We ran rev-vdW-DF2 on the neutral Te vacancy ($\mathrm{V_{Te}}$) in NbWS$_{3}$Te in P3m1, trigonal (+0.8% biaxial epitaxial strain on (0001) (ordered-phase indexing), 24-atom simulation cell) and found that its mean outward shift of the defect site's first shell of neighbours is -0.089 Å and its largest shift of a host atom is 0.113 Å. When GeSi$_{3}$C$_{4}$ in P$\bar{4}$3m, cubic is calculated with GFN1-xTB (tight binding), the volume is 11.5 Å³ per atom. When an Ag-on-Cd substitution ($\mathrm{Ag_{Cd}}$) (site 2 of 3) in Mg$_{2}$ZnCd$_{3}$O$_{6}$ in Cm, monoclinic (substitution level 1/6) is calculated with mBJ, the net spin moment of the cell is 1 μB and the largest spin moment on one atom is 0.355 μB. We ran DFT (LDA) on La3Sc in Pm-3m and found that its energy of formation is 0.03 eV per atom. We ran DFT (r2SCAN) on Ti$_{2}$RuCu in P4/mmm, tetragonal and found that its density of states within about 0.2 eV of the Fermi level is 0.922 states/eV per atom and its mean Fermi velocity is 2.754 10⁵ m/s. When Ag3Cu3Sn2 in Pmm2 is calculated with DFT (PBE), the density of states within about 0.4 eV of the Fermi level is 0.277 states/eV per atom. When a (10$\bar{1}$0) slab of MgCdSe$_{2}$ in P6$_{3}$mc, hexagonal (film 7.5 angstroms in thickness) is calculated with HSE06@PBE, the calculated band gap is 2.24 eV. When a sheet of BN in P-6m2 (2 layers) is calculated with rev-vdW-DF2 (remark: doubtful), the electron affinity is 1.57 eV. Measurements on BN (cubic, F-43m) find an electron affinity of -0.3 eV. We ran DFT (LDA) on a (0001) slab of Rb$_{3}$Bi in P6$_{3}$/mmc, hexagonal (film 5.8 angstroms in thickness) (remark: doubtful: it includes the strain energy of another functional's geometry) and found that its surface energy is 0.22 J/m². We ran PBEsol+D3 on a two-dimensional structure of InS (indium monosulfide) in C2/m, monoclinic (layer count 1) and found that its electron affinity is 3.63 eV. When a (11$\bar{2}$0) slab of hexagonal tungsten mononitride in P$\bar{6}$m2, hexagonal (film 4.3 angstroms in thickness) is calculated with revPBE, the work function is 4.01 eV. Experiment gives WN (phase not stated) a work function of 5 eV (capacitor top electrode material). When a (111) slab of Cu3Au-type Pt$_{3}$Ni (film 9.0 angstroms in thickness) is calculated with DFT (PBE) (remark: not the ground state), the work function is 5.49 eV. We ran MACE-MPA-0 (machine-learned potential) on SnSiO4 in C2221 and found that its bulk modulus is 19 GPa. We ran DFT (LDA) on a neutral As antisite on the P site ($\mathrm{As_{P}}$) (site 6 of 6) in Al$_{5}$InGa$_{2}$P$_{6}$As$_{2}$ in P1, triclinic (relative to the pure elements, supercell of 32 atoms) (remark: doubtful: it includes the strain energy of another functional's geometry) and found that its defect formation energy is 0.12 eV. We ran DFT (PBE) on a (100) slab of orthorhombic ruthenium diboride (film 5.7 angstroms in thickness) and found that its work function is 5.08 eV. When the neutral Al vacancy ($\mathrm{V_{Al}}$) in wurtzite aluminum nitride (36-atom host supercell) is calculated with DFT (PBEsol), the net spin moment of the cell is 3 μB.